Calculated properties

Ba3Nb2O9Zr [#123] by SevenNet-l3i5 (machine-learned potential) => wavenumber of the lowest-lying optical phonon at the Brillouin zone centre (negative if imaginary) 64.62 1/cm
GaS2Tl [#187] by PBE+D3(BJ) => wavenumber of the lowest-lying optical phonon at the Brillouin zone centre (negative if imaginary) 19.72 1/cm
CuMg [#221], sheared by +2.25% between the [001] and [110] axes by r2SCAN => wavenumber of the lowest-lying optical phonon at the Brillouin zone centre (negative if imaginary) 229.7 1/cm
Al2SSe [#187], at the lattice parameters of Ga2SeS by PET-OMAD-S+D3(BJ) (machine-learned potential) => wavenumber of the lowest-lying optical phonon at the Brillouin zone centre (negative if imaginary) 37.12 1/cm
wurtzite MgO [#186] by SCAN => wavenumber of the lowest-lying optical phonon at the Brillouin zone centre (negative if imaginary) 199.5 1/cm
GeO3Ti [#38] by PBE => wavenumber of the lowest-lying optical phonon at the Brillouin zone centre (negative if imaginary) -167.2 1/cm, average ε_∞ 6.448, zero-frequency electronic refractive index (directional average) 2.539
Al4La [#139], at the lattice parameters of SrAl4 by PET-OMat-S (machine-learned potential) => wavenumber of the lowest-lying optical phonon at the Brillouin zone centre (negative if imaginary) 89.24 1/cm
NbRu2Ti [#123], uniaxial ε_[110] = -2.25%, ε_⊥ = 0 by r2SCAN => wavenumber of the lowest-lying optical phonon at the Brillouin zone centre (negative if imaginary) 144.0 1/cm
K2NaCl3 [P-3m1], -1.5% biaxial strain in the (0001) plane by PBEsol => wavenumber of the lowest-lying optical phonon at the Brillouin zone centre (negative if imaginary) 77.76 1/cm, average ε_∞ 2.474, zero-frequency electronic refractive index (directional average) 1.573, birefringence Δn (n_e − n_o) 0.006
TaNbMo2 [P2/m] by PET-MAD-S 1.6 (machine-learned potential) => wavenumber of the lowest-lying optical phonon at the Brillouin zone centre (negative if imaginary) 123.1 1/cm
AsO4W [#88] by PET-OMat-S (machine-learned potential) => wavenumber of the lowest-lying optical phonon at the Brillouin zone centre (negative if imaginary) 31.77 1/cm
zinc blende InP [#216], +2% biaxial strain parallel to (001) by PET-OMat-S (machine-learned potential) => wavenumber of the lowest-lying optical phonon at the Brillouin zone centre (negative if imaginary) 274.3 1/cm
Be2CCaS [#156], +3.6% biaxial strain parallel to (0001) by SevenNet-l3i5 (machine-learned potential) => wavenumber of the lowest-lying optical phonon at the Brillouin zone centre (negative if imaginary) 158.0 1/cm
Li2TaAsO6 [R3] by PET-OMat-S (machine-learned potential) => wavenumber of the lowest-lying optical phonon at the Brillouin zone centre (negative if imaginary) 183.0 1/cm
Al5As3P2 [#160], +0.5% biaxial strain parallel to (0001) by PBE => wavenumber of the lowest-lying optical phonon at the Brillouin zone centre (negative if imaginary) 54.90 1/cm, average ε_∞ 8.972, zero-frequency electronic refractive index (directional average) 2.995
C7PbSi6 [#160] by MACE-MPA-0 (machine-learned potential) => wavenumber of the lowest-lying optical phonon at the Brillouin zone centre (negative if imaginary) 68.35 1/cm
Se2V, 2D form, in-plane strain: -1%, biaxial by SevenNet-0 (machine-learned potential) => wavenumber of the lowest-lying optical phonon at the Brillouin zone centre (negative if imaginary) 112.3 1/cm
LaIr3Ge2 [P6/mmm] by PET-MAD-S 1.6 (machine-learned potential) => wavenumber of the lowest-lying optical phonon at the Brillouin zone centre (negative if imaginary) 45.67 1/cm
w-InN by PBE => wavenumber of the lowest-lying optical phonon at the Brillouin zone centre (negative if imaginary) 83.10 1/cm
SiSn [#186], uniaxial ε_[1-100] = +2%, ε_⊥ = 0 by GFN1-xTB (tight binding) => wavenumber of the lowest-lying optical phonon at the Brillouin zone centre (negative if imaginary) 29.48 1/cm
PtSe2 [P-3m1], on the lattice of PtS2 by PBE+D3(BJ) => wavenumber of the lowest-lying optical phonon at the Brillouin zone centre (negative if imaginary) 171.6 1/cm
CNa6Te [#187] by PET-OMat-S (machine-learned potential) => wavenumber of the lowest-lying optical phonon at the Brillouin zone centre (negative if imaginary) -85.60 1/cm
LiRh [P-6m2], -2% biaxial strain in the (0001) plane by LDA => wavenumber of the lowest-lying optical phonon at the Brillouin zone centre (negative if imaginary) 211.1 1/cm
ScAlO3 [R3c], -1.2% uniaxial strain along [0001] by PBEsol => wavenumber of the lowest-lying optical phonon at the Brillouin zone centre (negative if imaginary) 237.4 1/cm, average ε_∞ 4.264, zero-frequency electronic refractive index (directional average) 2.065, birefringence Δn (n_e − n_o) -0.072
BaIP [#9], +0.8% biaxial strain parallel to (010) by PBE => wavenumber of the lowest-lying optical phonon at the Brillouin zone centre (negative if imaginary) 30.53 1/cm
layered LiCoO2 [R-3m], +1.5% uniaxial strain along [0001] by LDA => wavenumber of the lowest-lying optical phonon at the Brillouin zone centre (negative if imaginary) 244.9 1/cm
ZrSn3O6 [P4/mmm] by PBEsol => wavenumber of the lowest-lying optical phonon at the Brillouin zone centre (negative if imaginary) -178.3 1/cm
CuRu2Ti [#123] by PET-MAD-S 1.6 (machine-learned potential) => wavenumber of the lowest-lying optical phonon at the Brillouin zone centre (negative if imaginary) 121.7 1/cm
rhombohedral Ni3Se2 [R32] by PBEsol => wavenumber of the lowest-lying optical phonon at the Brillouin zone centre (negative if imaginary) 158.2 1/cm
AlMo2 [#225] by EAM (force field) => wavenumber of the lowest-lying optical phonon at the Brillouin zone centre (negative if imaginary) 207.3 1/cm
CdO2Zn [#156], at 5 GPa by PBEsol => wavenumber of the lowest-lying optical phonon at the Brillouin zone centre (negative if imaginary) 51.40 1/cm
calcite CCaO3 [#167] by PBE => wavenumber of the lowest-lying optical phonon at the Brillouin zone centre (negative if imaginary) 111.1 1/cm